Simulation summary

We ran HSE06+SOC on the GaAs/In0.1875Al0.8125P0.9375Sb0.0625 interface, (001) orientation, at the in-plane lattice constant of GaAs and found that its conduction-band offset (In0.1875Al0.8125P0.9375Sb0.0625 minus GaAs) is -0.103 eV, its valence-band offset (GaAs minus In0.1875Al0.8125P0.9375Sb0.0625) is 0.579 eV, its computed band gap of GaAs is 1.30 eV and its computed band gap of In0.1875Al0.8125P0.9375Sb0.0625 is 1.78 eV. When the Al0.75Ga0.25As0.625P0.375/AlxGa1−xAs (x = 0.1875) interface, (001) orientation, at the in-plane lattice constant of GaAs0.625P0.375 is calculated with HSE06+SOC, the conduction-band offset (Al0.1875Ga0.8125As minus Al0.75Ga0.25As0.625P0.375) is 0.165 eV, the valence-band offset (Al0.75Ga0.25As0.625P0.375 minus Al0.1875Ga0.8125As) is -0.553 eV, the computed band gap of Al0.75Ga0.25As0.625P0.375 is 2.00 eV and the computed band gap of Al0.1875Ga0.8125As is 1.61 eV. When the InAs1−xPx (x = 0.0625)/InAs1−xPx (x = 0.625) interface, (001) orientation, at the in-plane lattice constant of GaAs0.25Sb0.75 is calculated with HSE06+SOC, the conduction-band offset (InAs0.375P0.625 minus InAs0.9375P0.0625) is 0.260 eV, the valence-band offset (InAs0.9375P0.0625 minus InAs0.375P0.625) is 0.256 eV, the computed band gap of InAs0.9375P0.0625 is 0.373 eV and the computed band gap of InAs0.375P0.625 is 0.890 eV. When the In0.5625Al0.1875Ga0.25As0.9375P0.0625/InxAl1−xAs (x = 0.625) interface, (001) orientation, at the in-plane lattice constant of InP is calculated with HSE06+SOC, the conduction-band offset (In0.625Al0.375As minus In0.5625Al0.1875Ga0.25As0.9375P0.0625) is 0.181 eV, the valence-band offset (In0.5625Al0.1875Ga0.25As0.9375P0.0625 minus In0.625Al0.375As) is 0.0353 eV, the computed band gap of In0.5625Al0.1875Ga0.25As0.9375P0.0625 is 0.932 eV and the computed band gap of In0.625Al0.375As is 1.15 eV. We ran HSE06+SOC on the InxGa1−xAs (x = 0.5625)/In0.375Al0.25Ga0.375As interface, (001) orientation, at the in-plane lattice constant of InP and found that its conduction-band offset (In0.375Al0.25Ga0.375As minus In0.5625Ga0.4375As) is 0.298 eV, its valence-band offset (In0.5625Ga0.4375As minus In0.375Al0.25Ga0.375As) is 0.0984 eV, its computed band gap of In0.5625Ga0.4375As is 0.601 eV and its computed band gap of In0.375Al0.25Ga0.375As is 0.997 eV. When the Si1−xSnx (x = 0.03125)/Si1−xGex (x = 0.625) interface, (001) orientation, at the in-plane lattice constant of Si is calculated with HSE06+SOC, the conduction-band offset (Si0.375Ge0.625 minus Si0.96875Sn0.03125) is 0.239 eV, the valence-band offset (Si0.96875Sn0.03125 minus Si0.375Ge0.625) is -0.517 eV, the computed band gap of Si0.96875Sn0.03125 is 0.971 eV and the computed band gap of Si0.375Ge0.625 is 0.693 eV. When BiScO3/PbZrO3 on LaInO3(001) is calculated with a dielectric-dependent hybrid+SOC (remark: this method failed a lab check: barrier for electrons), the conduction-band offset (PbZrO3 minus BiScO3) is 0.342 eV. When CdSe0.875Te0.125/Cd0.3125Mg0.6875S0.9375Se0.0625 on Zn0.375Cd0.625Se(110) is calculated with HSE06+SOC, the conduction-band offset (Cd0.3125Mg0.6875S0.9375Se0.0625 minus CdSe0.875Te0.125) is 0.638 eV, the valence-band offset (CdSe0.875Te0.125 minus Cd0.3125Mg0.6875S0.9375Se0.0625) is 1.17 eV, the computed band gap of CdSe0.875Te0.125 is 1.17 eV and the computed band gap of Cd0.3125Mg0.6875S0.9375Se0.0625 is 2.97 eV. When AlAs0.1875Sb0.8125/In0.5Al0.5As0.3125Sb0.6875 on In0.3125Ga0.6875Sb(001) is calculated with HSE06+SOC, the conduction-band offset (In0.5Al0.5As0.3125Sb0.6875 minus AlAs0.1875Sb0.8125) is -0.270 eV, the valence-band offset (AlAs0.1875Sb0.8125 minus In0.5Al0.5As0.3125Sb0.6875) is -0.104 eV, the computed band gap of AlAs0.1875Sb0.8125 is 1.23 eV and the computed band gap of In0.5Al0.5As0.3125Sb0.6875 is 0.856 eV. When InAs0.8125Sb0.1875/In0.3125Al0.6875As0.5Sb0.5 on GaSb(001) is calculated with HSE06+SOC, the conduction-band offset (In0.3125Al0.6875As0.5Sb0.5 minus InAs0.8125Sb0.1875) is 1.05 eV, the valence-band offset (InAs0.8125Sb0.1875 minus In0.3125Al0.6875As0.5Sb0.5) is 0.120 eV, the computed band gap of InAs0.8125Sb0.1875 is 0.111 eV and the computed band gap of In0.3125Al0.6875As0.5Sb0.5 is 1.28 eV. We ran a dielectric-dependent hybrid+SOC on the NaTaO3/LaAlxY1−xO3 (x = 0.5) interface, (001) orientation, at the in-plane lattice constant of SrTiO3 (remark: this method failed a lab check: barrier for electrons) and found that its conduction-band offset (LaAl0.5Y0.5O3 minus NaTaO3) is 2.43 eV. When Y0.5Bi0.5ScO3/Ba0.5Ca0.5Zr0.25Hf0.75O3 on SrZr0.75Sn0.25O3(001) is calculated with a dielectric-dependent hybrid+SOC (remark: this method failed a lab check: barrier for electrons), the conduction-band offset (Ba0.5Ca0.5Zr0.25Hf0.75O3 minus Y0.5Bi0.5ScO3) is 0.562 eV. When the InxGa1−xP (x = 0.125)/AlP interface, (110) orientation, at the in-plane lattice constant of AlAs0.125P0.875 is calculated with HSE06+SOC, the conduction-band offset (AlP minus In0.125Ga0.875P) is -0.572 eV, the valence-band offset (In0.125Ga0.875P minus AlP) is 0.611 eV, the computed band gap of In0.125Ga0.875P is 2.19 eV and the computed band gap of AlP is 2.23 eV. When the LaScO3/SrSnO3 interface, (001) orientation, at the in-plane lattice constant of LaScO3 is calculated with a dielectric-dependent hybrid+SOC (remark: this method failed a lab check: barrier for electrons), the conduction-band offset (SrSnO3 minus LaScO3) is -2.50 eV. When the In0.625Al0.0625Ga0.3125P/GaAs interface, (001) orientation, at the in-plane lattice constant of GaAs is calculated with HSE06+SOC, the conduction-band offset (GaAs minus In0.625Al0.0625Ga0.3125P) is -0.0839 eV, the valence-band offset (In0.625Al0.0625Ga0.3125P minus GaAs) is -0.449 eV, the computed band gap of In0.625Al0.0625Ga0.3125P is 1.84 eV and the computed band gap of GaAs is 1.30 eV. When the AlxGa1−xN (x = 0.0625)/AlxGa1−xN (x = 0.6875) interface, (10−10) orientation, at the in-plane lattice constant of Al0.6875Ga0.3125N is calculated with HSE06+SOC, the conduction-band offset (Al0.6875Ga0.3125N minus Al0.0625Ga0.9375N) is 0.679 eV, the computed band gap of Al0.0625Ga0.9375N is 3.54 eV and the computed band gap of Al0.6875Ga0.3125N is 4.77 eV. When the ZnO/CdxZn1−xO (x = 0.25) interface, (10−10) orientation, at the in-plane lattice constant of Cd0.25Zn0.75O is calculated with HSE06+SOC, the conduction-band offset (Cd0.25Zn0.75O minus ZnO) is -0.385 eV, the computed band gap of ZnO is 2.32 eV and the computed band gap of Cd0.25Zn0.75O is 1.90 eV. We ran HSE06+SOC on the GaAs1−xPx (x = 0.0625)/In0.25Al0.75As0.3125P0.6875 interface, (001) orientation, at the in-plane lattice constant of AlAs0.5625P0.4375 and found that its conduction-band offset (In0.25Al0.75As0.3125P0.6875 minus GaAs0.9375P0.0625) is -0.114 eV, its valence-band offset (GaAs0.9375P0.0625 minus In0.25Al0.75As0.3125P0.6875) is 0.689 eV, its computed band gap of GaAs0.9375P0.0625 is 1.44 eV and its computed band gap of In0.25Al0.75As0.3125P0.6875 is 2.01 eV. We ran HSE06+SOC on GaAs0.125Sb0.875/In0.1875Al0.25Ga0.5625As0.25Sb0.75 on AlAs0.25Sb0.75(001) and found that its conduction-band offset (In0.1875Al0.25Ga0.5625As0.25Sb0.75 minus GaAs0.125Sb0.875) is 0.0577 eV, its valence-band offset (GaAs0.125Sb0.875 minus In0.1875Al0.25Ga0.5625As0.25Sb0.75) is 0.134 eV, its computed band gap of GaAs0.125Sb0.875 is 0.581 eV and its computed band gap of In0.1875Al0.25Ga0.5625As0.25Sb0.75 is 0.772 eV. We ran a dielectric-dependent hybrid+SOC on the β-(AlxGa1−x)2O3 (x = 0.125)/β-Al0.5In0.25Ga1.25O3 interface, (−201) orientation, at the in-plane lattice constant of β-Al0.25Ga1.75O3 and found that its conduction-band offset (β-Al0.5In0.25Ga1.25O3 minus β-Al0.25Ga1.75O3) is 0.0825 eV, its computed band gap of β-Al0.25Ga1.75O3 is 5.31 eV and its computed band gap of β-Al0.5In0.25Ga1.25O3 is 5.23 eV. We ran HSE06+SOC on the In0.5Al0.125Ga0.375Sb/AlSb interface, (001) orientation, at the in-plane lattice constant of AlSb and found that its conduction-band offset (AlSb minus In0.5Al0.125Ga0.375Sb) is 0.568 eV, its valence-band offset (In0.5Al0.125Ga0.375Sb minus AlSb) is 0.510 eV, its computed band gap of In0.5Al0.125Ga0.375Sb is 0.465 eV and its computed band gap of AlSb is 1.54 eV. We ran HSE06+SOC on the GaAs1−xSbx (x = 0.3125)/GaAs1−xSbx (x = 0.1875) interface, (001) orientation, at the in-plane lattice constant of GaAs and found that its conduction-band offset (GaAs0.8125Sb0.1875 minus GaAs0.6875Sb0.3125) is -0.0860 eV, its valence-band offset (GaAs0.6875Sb0.3125 minus GaAs0.8125Sb0.1875) is 0.167 eV, its computed band gap of GaAs0.6875Sb0.3125 is 0.909 eV and its computed band gap of GaAs0.8125Sb0.1875 is 0.989 eV. We ran HSE06+SOC on the GaAs1−xSbx (x = 0.5)/GaAs1−xSbx (x = 0.1875) interface, (001) orientation, at the in-plane lattice constant of InP and found that its conduction-band offset (GaAs0.8125Sb0.1875 minus GaAs0.5Sb0.5) is -0.240 eV, its valence-band offset (GaAs0.5Sb0.5 minus GaAs0.8125Sb0.1875) is 0.0892 eV, its computed band gap of GaAs0.5Sb0.5 is 0.741 eV and its computed band gap of GaAs0.8125Sb0.1875 is 0.590 eV. When the ZnxCd1−xSe (x = 0.1875)/Zn0.125Cd0.5Mg0.375S0.625Se0.375 interface, (001) orientation, at the in-plane lattice constant of Zn0.25Cd0.75Se is calculated with HSE06+SOC, the conduction-band offset (Zn0.125Cd0.5Mg0.375S0.625Se0.375 minus Zn0.1875Cd0.8125Se) is 0.491 eV, the valence-band offset (Zn0.1875Cd0.8125Se minus Zn0.125Cd0.5Mg0.375S0.625Se0.375) is 0.464 eV, the computed band gap of Zn0.1875Cd0.8125Se is 1.49 eV and the computed band gap of Zn0.125Cd0.5Mg0.375S0.625Se0.375 is 2.44 eV. When In0.0625Al0.9375As/Al0.1875Ga0.8125As0.6875P0.3125 on GaAs(001) is calculated with HSE06+SOC, the conduction-band offset (Al0.1875Ga0.8125As0.6875P0.3125 minus In0.0625Al0.9375As) is 0.162 eV, the valence-band offset (In0.0625Al0.9375As minus Al0.1875Ga0.8125As0.6875P0.3125) is -0.309 eV, the computed band gap of In0.0625Al0.9375As is 1.92 eV and the computed band gap of Al0.1875Ga0.8125As0.6875P0.3125 is 1.78 eV. We ran HSE06+SOC on the Si1−xGex (x = 0.8125)/Si1−xSnx (x = 0.125) interface, (001) orientation, at the in-plane lattice constant of Ge and found that its conduction-band offset (Si0.875Sn0.125 minus Si0.1875Ge0.8125) is -0.475 eV, its valence-band offset (Si0.1875Ge0.8125 minus Si0.875Sn0.125) is 0.285 eV and its computed band gap of Si0.1875Ge0.8125 is 0.824 eV. We ran HSE06+SOC on the Si1−xGex (x = 0.09375)/Si1−xGex (x = 0.03125) interface, (110) orientation, at the in-plane lattice constant of Si and found that its conduction-band offset (Si0.96875Ge0.03125 minus Si0.90625Ge0.09375) is -0.0153 eV, its valence-band offset (Si0.90625Ge0.09375 minus Si0.96875Ge0.03125) is 0.0711 eV, its computed band gap of Si0.90625Ge0.09375 is 1.04 eV and its computed band gap of Si0.96875Ge0.03125 is 1.09 eV. We ran HSE06+SOC on In0.5Ga0.5P/In0.5Al0.5As0.625P0.375 on GaAs(001) and found that its conduction-band offset (In0.5Al0.5As0.625P0.375 minus In0.5Ga0.5P) is 0.0942 eV, its valence-band offset (In0.5Ga0.5P minus In0.5Al0.5As0.625P0.375) is -0.166 eV, its computed band gap of In0.5Ga0.5P is 1.94 eV and its computed band gap of In0.5Al0.5As0.625P0.375 is 1.87 eV. We ran HSE06+SOC on the InAs/AlAs1−xSbx (x = 0.5625) interface, (001) orientation, at the in-plane lattice constant of InAs and found that its conduction-band offset (AlAs0.4375Sb0.5625 minus InAs) is 1.08 eV, its valence-band offset (InAs minus AlAs0.4375Sb0.5625) is -0.0479 eV, its computed band gap of InAs is 0.300 eV and its computed band gap of AlAs0.4375Sb0.5625 is 1.34 eV. When In0.5Ga0.5As/In0.875Al0.125As0.8125P0.1875 on InP(001) is calculated with HSE06+SOC, the conduction-band offset (In0.875Al0.125As0.8125P0.1875 minus In0.5Ga0.5As) is 0.0745 eV, the valence-band offset (In0.5Ga0.5As minus In0.875Al0.125As0.8125P0.1875) is 0.0512 eV, the computed band gap of In0.5Ga0.5As is 0.652 eV and the computed band gap of In0.875Al0.125As0.8125P0.1875 is 0.778 eV. We ran HSE06+SOC on the InAs1−xPx (x = 0.625)/InP interface, (001) orientation, at the in-plane lattice constant of In0.5Al0.5As and found that its conduction-band offset (InP minus InAs0.375P0.625) is 0.175 eV, its valence-band offset (InAs0.375P0.625 minus InP) is 0.257 eV, its computed band gap of InAs0.375P0.625 is 0.958 eV and its computed band gap of InP is 1.39 eV. We ran HSE06+SOC on the AlP/MgS interface, (110) orientation, at the in-plane lattice constant of AlP0.875Sb0.125 (remark: this method failed a lab check: barrier for electrons) and found that its conduction-band offset (MgS minus AlP) is 0.504 eV.